First-principles data

compound, system, theory, remark, result
Ruddlesden-Popper Sr5Ti4O13, "(001) film clamped to the lattice of SrVO3, space group Ccce", r2SCAN+rVV10, not checked against measurements, "strain-induced energy change ΔE from the zero-stress state 207.1 meV per formula unit; average biaxial stress (+ tensile, − compressive) -6.5 GPa; biaxial strain (positive = tensile) -1.91 %"
atomic chlorine adsorbed on molybdenum (110), -, optB88-vdW//rev-vdW-DF2, the same calculation in rev-vdW-DF2 missed its lab check, adsorption energy (negative values indicate binding) -4.37 eV; ΔE_form (ref. HCl(g) and H2(g)) -2.17 eV
Ru(0001) (clean surface), "reaction C2H5O* + H2O → EtOH + OH* at a full inhibitor layer of ethanol (bound by EtOH → C2H5O* + ½ H2; 5.7 per nm²), 10 Pa gas pressure, 1.57 nm² cell", transition-state theory on rev-vdW-DF2//r2SCAN+rVV10, r2SCAN+rVV10 missed its lab check on layers' densities and losses, "E_a for desorption of the gaseous product (Arrhenius, 250 °C) 0.59 eV; log10 k in s⁻¹ for the product desorption step at 250 °C 12.6"
gaseous GeH(NH2)⁺, "doublet, cation of: amidohydridogermanium", ωB97X-D3(BJ), -, Ge partial atomic charge (Hirshfeld) 0.78 e; charge from Hirshfeld population analysis on the lone H bound to the central Ge 0.07 e; Hirshfeld charge of the amido ligand 0.15 e; Hirshfeld spin on Ge 0.76; Hirshfeld spin density on the terminal H of the central Ge atom 0.17; sum of Hirshfeld atomic spin populations over the amido ligand 0.07
reaction 2 IrSi(s) + SiH2Cl2(g) → 1/2 Ir4Si5(s) + 1/2 SiCl4(g) + H2(g), -, RPBE//rev-vdW-DF2, not checked against measurements, "reaction energy (electronic) -0.22 eV; free energy change of the reaction at 200 °C, 1 bar of each gas -0.35 eV; free energy change of the reaction at 300 °C, 1 bar of each gas -0.37 eV; free energy change of the reaction at 400 °C, 1 bar of each gas -0.39 eV"
clean (110) surface of NiAl, "surface Al atom (bonded to 6 Ni and 4 Al, and to Br of the adsorbate; 0.1 Å above the adsorbate-free surface's top heavy atom; one of 2 alike) beside reacted SiBr4 (split into Br3Si (on Al and Ni) and Br (on Al and Ni)), adsorbed at an areal density of 1.08/nm²", r2SCAN ΔSCF on r2SCAN+rVV10 geometries, "its lab check passed, but had no case like this; its calibration, in a metal, may not carry over; other products may be lower", "Al 2p3/2 BE (vs. E_F, one-point calibration to experiment) 72.76 eV"
free-standing (-111) slab of monoclinic (P21/c) HfO2 with 5 cation layers, 1 H2O adsorbed on each surface per 44 Å² cell, one-shot HSE06 on r2SCAN+rVV10 orbitals and geometries, not checked against measurements; sensitive to the arrangement of H; the k-mesh can miss a band edge, two-surface average ionization energy (IE) 7.20 eV; mean electron affinity of the two faces 1.35 eV; calculated band-gap energy (counting any surface states) 5.85 eV
step in which adsorbed C2H5 and adsorbed O react to give adsorbed CH3CH and adsorbed OH on Rh(111), -, rev-vdW-DF2, -, r(C···H) of the scissile bond in the transition structure 1.50 Å; hydrogen-oxygen distance in the activated complex (bond being formed) 1.38 Å; magnitude of the imaginary frequency at the transition state in the rigid-slab approximation 1519 cm-1; transition-state net Bader charge of the adsorbate -0.73 e; ZPVE correction to the forward barrier height -0.17 eV